near-interface O dangling bond back-bonded to two Hf for amorphous HfO2 on monolayer WS2, 1.5 Å from interface 2 on the amorphous HfO2 side | HSE06+D3(BJ) (remark: one site in one model; this method missed its lab check) | Fermi level at the +1/-1 charge-state crossover, relative to the monolayer WS2 VBM 0.11 eV